Computed values

At the evGW0 from r²SCAN level, tetragonal Cs2AlTi2BO8 [#122] shows a least direct gap by evGW0 of 7.32 eV. At the HSE06 level, orthorhombic K3CuMg2Si2O8 [#29] shows a calculated least direct gap of 3.73 eV. At the r2SCAN level, trigonal Ba3Ru2O10 [#143] (temperature: 300) shows a share of the heat-carrying phonons' scattering that is by four-phonon collisions at 300 K by the Boltzmann equation in r2SCAN of 36.1 % and a free path beyond which half of the heat is carried at 300 K by the Boltzmann equation in r2SCAN of 9.5 nm. According to r2SCAN, the (001) surface of CsCdSb [P4/nmm] has a work function of 1.57 eV. According to r2SCAN, an orthorhombic Tb3Au5Zn6(012) slab [#71] has a work function of 3.87 eV. According to r2SCAN, the (1-30) surface of CuAl3SiAs4Se [P1] has a surface energy of 0.77 J/m2. According to Boltzmann equation in r²SCAN, monoclinic BaCaMgWN4 [#14] (temperature: 300) has a mean lattice thermal conductivity at 300 K by the Boltzmann equation in r2SCAN of 2.83 W/(m K), a lattice thermal conductivity in its worst direction at 300 K by the Boltzmann equation in r2SCAN of 1.79 W/(m K), a ratio of the best direction's lattice thermal conductivity to the worst's at 300 K by the Boltzmann equation in r2SCAN of 2.11, a mean width of the phonons, as a share of their frequency, in r2SCAN at 300 K of 2.5 % and a share of the lattice thermal conductivity that is tunnelling between modes at 300 K by the Boltzmann equation in r2SCAN of 13.24 %. According to r2SCAN, cubic TaO2 (tantalum(IV) oxide) [#225] has a spin polarisation of the current, negative for the minority spin of 100 %, a lowest plasma frequency of any direction of 1.90 eV, a highest plasma frequency of any direction of 1.90 eV, a resistivity times mean free path of 27.8 10⁻¹⁶ Ω m², a resistivity times mean free path, along the best axis of 27.8 10⁻¹⁶ Ω m² and a resistivity times mean free path, along the worst axis of 27.8 10⁻¹⁶ Ω m². According to r²SCAN+DMFT at 600 K with a fixed double counting, FeCoSi2 [R3] has a daylight transmittance of a metal's 10 nm film by DMFT of 28 %, a paramagnet's gap in DMFT's optics of 0.0 eV, a weight of the conductivity under 0.5 eV by DMFT, as a share of the bands' of 87 %, an absorption coefficient at 5000 nm by DMFT of 15.3 per μm, a reflectance at 5000 nm by DMFT of 72 % and a solar absorptance of a flat surface by DMFT of 55 %. At the r2SCAN level, the (01-15) surface of V5Ga2C3 [R-3m] shows a surface energy of 2.22 J/m2. At the r2SCAN level, monoclinic Mn4Co4GeSi3 [#6] shows an energy of formation of -0.40 eV/atom. According to HSE06, cubic Bi2Si2O7 [#227] (remark: without LO-TO splitting) has a top optical phonon of 710 cm-1.